DFT results

r²SCAN+rVV10 gives tetragonal SnBeTl2S4 in I-4 an electron eff. mass (ab plane) of 1.3 m₀ and an electron m* (∥ c) of 1.1 m₀.
r2SCAN predicts that K2IrF6 in P-3m1 (remark: elastically unstable) has a single-crystal elastic constant C11 of 33.5 GPa, a single-crystal elastic constant C12 of 48.7 GPa, a single-crystal elastic constant C13 of 22.3 GPa, a single-crystal elastic constant C33 of 48.1 GPa, a single-crystal elastic constant C44 of 12.9 GPa and a single-crystal elastic constant C14 of -2.0 GPa.
r²SCAN+U predicts that Rb4MnF6 in R-3c has an average Bader charge of Rb of 0.89 e, an average Bader charge of Mn of 1.61 e and an average Bader charge of F of -0.86 e.
r2SCAN predicts that orthorhombic SnIrMg in Pnma has a 400–700 nm absorption cross section per volume of a sphere in water in the small-particle limit of 19 μm²/μm³ and a 700–1350 nm absorption cross section per volume of a sphere in water in the small-particle limit of 7.3 μm²/μm³.
r²SCAN+U predicts that rhombohedral BaMnS2O8 in R-3 has a net spin moment of 0.42 μB per atom.
r2SCAN gives orthorhombic AlScMgO4 in Imma an average volume per atom of 10.5 Å³ per atom.
r2SCAN gives monoclinic SnPdNb2 in P2_1/m a 400–700 nm absorption cross section per volume of a sphere in water in the small-particle limit of 13 μm²/μm³ and a 700–1350 nm absorption cross section per volume of a sphere in water in the small-particle limit of 3.6 μm²/μm³.
r2SCAN predicts that Sr2Pd4Sn3Si in P-4m2 has a 400–700 nm absorption cross section per volume of a sphere in water in the small-particle limit of 39 μm²/μm³ and a 700–1350 nm absorption cross section per volume of a sphere in water in the small-particle limit of 4.0 μm²/μm³.
r2SCAN gives orthorhombic AlGa2Cu2Sr in Cmcm a distance between the nearest copper and gallium atoms of 2.47 Å, a distance between the nearest copper and aluminum atoms of 2.54 Å and a distance between the nearest strontium and gallium atoms of 3.28 Å.
r2SCAN gives zeta-Sn3Cu10 in P6_3/m a reflection dip wavelength λ_dip of 500 nm and a reflectivity at the bottom of the spectral dip of 56 %.
r²SCAN+U gives Cs2SrCoF6 in Fm-3m an average volume per atom of 17.9 Å³ per atom.
r2SCAN gives monoclinic ScAgS2 in C2/m an E_hull of 0.0 meV atom⁻¹, a crystal binding energy relative to isolated atoms of 4.63 eV atom⁻¹ and a crystallographic density D_x of 4.26 g/cm3.
r²SCAN+rVV10 gives monoclinic TaCrTe4 in C2/m a largest local spin moment inside an integration sphere of 3.00 μB.
r2SCAN gives monoclinic ordered RhSn0.25Si0.75 in Pm an interband ε_2 averaged over 800–2500 nm of 11.
r2SCAN predicts that Y3Ru3Zn in Cmcm has a 400–700 nm absorption cross section per volume of a sphere in water in the small-particle limit of 14 μm²/μm³ and a 700–1350 nm absorption cross section per volume of a sphere in water in the small-particle limit of 4.4 μm²/μm³.
r2SCAN gives orthorhombic Pt5Pd5Sr2 in Pmmm an ε_2^inter(3 eV) of 10 and an ε_2^inter(5 eV) of 4.3.
r²SCAN+rVV10 gives C8H6ClNO3 in P43 an electron eff. mass (ab plane) of 2.4 m₀ and an electron m* (∥ c) of 5.7 m₀.
r2SCAN gives tetragonal Sn4CuPt3La2 in P-4m2 an ε_2^inter(3 eV) of 9.6 and an ε_2^inter(5 eV) of 8.0.
r2SCAN predicts that tetragonal ZnLa2As4 in I-4m2 has a reflectance (λ = 450 nm) of 38 %, a reflectance (λ = 550 nm) of 35 %, a reflectance (λ = 633 nm) of 35 % and a reflectance (λ = 650 nm) of 35 %.
HSE06 gives hexagonal AuRbCsH3 in P6_3/mmc a calculated direct gap E_g^dir of 3.34 eV, a calculated E_g^SOC of 2.96 eV and a calculated smallest direct gap including spin–orbit coupling (SOC) of 3.27 eV.
r²SCAN+rVV10 predicts that Fr3MoS4 in Pmmn has a μ_Mo of 0.57 μB.
r2SCAN predicts that hexagonal GaIn2Mg3Ca3 in P-62m has a PDOS(E_F) of calcium 3d orbitals per eV per atom of Ca of 0.50, a PDOS(E_F) of indium 5s orbitals per eV per atom of In of 0.019, a PDOS(E_F) of indium 5p orbitals per eV per atom of In of 1.15, a PDOS(E_F) of gallium 4s orbitals per eV per atom of Ga of 0.021 and a PDOS(E_F) of gallium 4p orbitals per eV per atom of Ga of 1.12.
r2SCAN gives C15 Pt2La in Fd-3m a Re ε_r at 633 nm wavelength of -3.5 and an absorptive part ε_2 of the complex permittivity for 633 nm light of 24.
HSE06 predicts that trigonal IrLiCs2Cl6 in P-3m1 has a calculated band gap of 3.56 eV.